Computed values

Compound & Space group & Case & measured & Theory & Remark & Result \\
\hline
sinoite (Si$_2$N$_2$O) & - & (O$_\text{N}$ + B$_\text{Si}$) complex & - & HSE06 & shallow levels aren't counted & most positive stable charge state 1 e; lowest stable charge state q$_{min}$ -2 e \\
tetragonal PrNaO$_2$ & I4$_1$/amd & V$_\text{O}$ center & - & r2SCAN with HSE06 band edges & further charges may be stable & PL band width W(300 K) for electron capture by the +2 state 0.55 eV \\
orthorhombic ZnRhSm & Pnma & (210) surface, Rh termination above Sm & - & r²SCAN & - & vertical relaxation of surface rhodium (negative towards the centre of the slab) -0.24 Å \\
triclinic Cr$_2$Ag$_2$O$_7$ & P$\bar{1}$ & (100) surface, O termination above O and O & - & r²SCAN & - & mean tensile surface stress (τ$_{11}$ + τ$_{22}$)/2 0.2 N/m \\
tetragonal BiTaTi & P4/nmm & - & - & r2SCAN+rVV10 & - & E$_{exf}$ 33.2 meV/Å²; E$_{exfol}$/atom 64 meV atom⁻¹; Fermi-level DOS of the isolated layer 0.81 per eV per atom; monolayer work function 4.23 eV; layer thickness z$_{max}$ − z$_{min}$ from atomic coordinates 8.04 Å \\
tetragonal In$_3$AgSb$_2$Te$_2$ & P$\bar{4}$m2 & (001) surface, a half layer of Ag termination above Te & - & r2SCAN+rVV10 & - & vertical relaxation of surface silver (negative towards the centre of the slab) -1.41 Å \\
monoclinic Ga$_2$InTe$_3$ & C2/m & F$_\text{Te}$ center, 4i site, fractional coordinates 0.47, 0, 0.68, growth regime where this defect forms most readily & - & r2SCAN+rVV10 with HSE06 band edges & further charges may be stable & charge-state +1 formation energy (E$_F$ at the VB maximum) 0.70 eV; charge-state 0 formation energy (E$_F$ at the VB maximum) 1.33 eV; charge-state -1 formation energy (E$_F$ at the VB maximum) 1.85 eV \\
monoclinic MgSrP$_3$O$_2$N$_5$ & P2$_1$/c & H$_\text{i}$ center & - & r2SCAN with HSE06 band edges & - & (+/-) level relative to the valence band maximum 3.14 eV; (+/-) level's depth below the conduction band minimum 2.48 eV \\
tetragonal Hg$_2$GeSiAs$_4$ & I$\bar{4}$ & P$_\text{Si}$ center & - & HSE06 & - & (+/0) level relative to the valence band maximum 0.09 eV; donor ionization energy (+/0) 0.00 eV \\
wurtzite BeO & - & (H$_\text{i}$ + V$_\text{Be}$) complex & - & PBE0 & - & pair binding energy (V$_\text{Be}^{0}$ + H$_\text{i}^{+}$ → (V$_\text{Be}$-H$_\text{i}$)$^{+}$, positive if bound) 2.11 eV; pair binding energy (V$_\text{Be}^{-}$ + H$_\text{i}^{+}$ → (V$_\text{Be}$-H$_\text{i}$)$^{0}$, positive if bound) 3.00 eV; pair binding energy (V$_\text{Be}^{2-}$ + H$_\text{i}^{+}$ → (V$_\text{Be}$-H$_\text{i}$)$^{-}$, positive if bound) 3.82 eV; pair binding energy (V$_\text{Be}^{2-}$ + H$_\text{i}^{-}$ → (V$_\text{Be}$-H$_\text{i}$)$^{3-}$, positive if bound) -0.92 eV \\
orthorhombic Ni$_3$B & Pnma & (100) surface, Ni termination above B & - & r²SCAN & - & work function φ 4.9 eV \\
tetragonal CaGeO$_3$ & I4$_1$/a & La$_\text{Ca}$ center, on the 8e position, fractional coordinates 0, 0.25, 0.37 & - & r2SCAN with HSE06 band edges & - & number of unpaired spins in charge state +1 0.00; number of unpaired spins in charge state 0 1; number of unpaired spins in charge state -1 0.00 \\
orthorhombic SnAu$_2$BaS$_4$ & C222$_1$ & V$_\text{Au}$ center & - & r2SCAN+rVV10 with HSE06 band edges & further charges may be stable & acceptor ionization energy (0/-) 0.31 eV; (0/-) level's depth below the conduction band minimum 1.17 eV \\
Y3Rh & Pnma & (001) surface, ending in Rh over Y & - & r²SCAN & - & mean tensile surface stress (τ$_{11}$ + τ$_{22}$)/2 -0.2 N/m \\
diamond cubic Si & Fd$\bar{3}$m & (H$_\text{i}$ + Sb$_\text{Si}$) complex & - & r²SCAN & - & pair binding energy (Sb$_\text{Si}^{+}$ + H$_\text{i}^{+}$ → (Sb$_\text{Si}$-H$_\text{i}$)$^{2+}$, positive if bound) -0.43 eV; pair binding energy (Sb$_\text{Si}^{+}$ + H$_\text{i}^{-}$ → (Sb$_\text{Si}$-H$_\text{i}$)$^{0}$, positive if bound) 0.99 eV \\
Mg$_{0.875}$Zn$_{0.125}$GeO$_3$ & R$\bar{3}$ & randomly mixed alloy & - & r²SCAN & - & mean Zn–O NN distance 2.14 Å; mean Mg–O NN distance 2.10 Å \\
monoclinic CrSrO$_4$ & P2$_1$/c & (010) surface, a half layer of O termination above O, SrCrO, O, O, SrCrO, O, 2 O and O, from the bulk band edges & - & r²SCAN & - & electron affinity (EA) 4.5 eV \\
monoclinic SnPO$_3$F & P2$_1$/c & H$_\text{i}$ center, defect formation energy minimized over growth conditions & - & r2SCAN+rVV10 with HSE06 band edges & - & formation energy with the Fermi level at midgap 1.47 eV \\
monoclinic HfO$_2$ & P2$_1$/c & (Sr$_\text{Hf}$ + F$_\text{O}$) complex & - & r²SCAN & - & metastable acceptor ionization energy (0/-) 0.27 eV \\
triclinic RbCON$_4$H & P$\bar{1}$ & (010) surface, Rb termination above O, from the bulk band edges & - & HSE06 & - & electron affinity (EA) -0.2 eV \\
cubic Al$_3$InSb$_4$ & P$\bar{4}$3m & V$_\text{Sb}$ center & - & r2SCAN+rVV10 with HSE06 band edges & further charges may be stable & (+/-) level relative to the valence band maximum 0.57 eV; (+/-) level's depth below the conduction band minimum 0.94 eV; (-/2-) level relative to the valence band maximum 1.34 eV; (-/2-) level's depth below the conduction band minimum 0.16 eV; (2-/3-) level relative to the valence band maximum 1.36 eV; (2-/3-) level's depth below the conduction band minimum 0.14 eV \\
hexagonal Al$_3$Zr$_4$C$_6$ & P6$_3$/mmc & neutral V$_\text{Zr}$ center, 4e site (0, 0, 0.12), under Zr-rich conditions & - & r²SCAN & - & defect formation energy 6.4 eV \\
rhombohedral Sc$_6$TeO$_{12}$ & R$\bar{3}$ & - & - & r2SCAN with HSE06 band edges & only lower bounds & p-type limit of E$_F$ − E$_V$ 1.58 eV; n-type doping limit (E$_{CBM}$ − E$_F$) 1.68 eV \\
orthorhombic CuNiLa$_2$Ge$_4$ & Amm2 & (113) surface, Ni termination above Ge & - & r²SCAN & - & work function φ 3.8 eV \\
tetragonal Al$_3$CuP$_2$Se$_2$ & P$\bar{4}$m2 & Si$_\text{Al}$ center, Wyckoff position 1d (0, 0, 0.5) & - & r2SCAN with HSE06 band edges & further charges may be stable & number of unpaired spins in charge state +1 0.00; number of unpaired spins in charge state 0 1 \\
Sc4TeSe & P21/m & (100) surface, ending in Sc over Sc and Se & - & r²SCAN & - & Sc magnetic moment (topmost sites, within atomic spheres) 0.18 Bohr magnetons \\
beta-YF$_3$ & - & neutral V$_\text{F}$ center, 8d (0.17, 0.56, 0.88), F-rich chemical potentials & - & r²SCAN & - & defect formation energy 6.8 eV \\
zinc-blende GaN & F-43m & (110) surface, ending in GaN over GaN, from the bulk band edges & GaN (wurtzite, P63mc): electron affinity 4.1 eV (298 K) & HSE06 & - & electron affinity (EA) 3.5 eV \\
orthorhombic Mg$_4$Te$_3$S & Pmn2$_1$ & Al$_\text{Mg}$ center, 2a (0, 0.83, 0.45) & - & r2SCAN+rVV10 with HSE06 band edges & - & number of unpaired spins in charge state +1 0.00; number of unpaired spins in charge state 0 1; number of unpaired spins in charge state -1 0.00 \\
orthorhombic ZrSiTe$_4$ & Cmc2$_1$ & - & - & HSE06 & - & calculated single-layer band gap 1.29 eV \\
tetragonal HfSiO$_4$ & I4$_1$/amd & (V$_\text{Hf}$ + Ti$_\text{Hf}$) complex & - & HSE06 & the host may rearrange around Ti_Hf–v_Hf(+2) & net spin moment at charge +2 2 Bohr magnetons \\
Ge3N4 & P31c & Nd on Ge's site, site 6c at 0.08 0.51 0, in equilibrium with the phases into which the crystal would decompose & - & r2SCAN with HSE06 band edges & - & charge-state +3 formation energy (E$_F$ at the VB maximum) 2.87 eV; charge-state +2 formation energy (E$_F$ at the VB maximum) 3.58 eV; charge-state +1 formation energy (E$_F$ at the VB maximum) 4.93 eV; charge-state 0 formation energy (E$_F$ at the VB maximum) 4.63 eV; charge-state -1 formation energy (E$_F$ at the VB maximum) 5.68 eV \\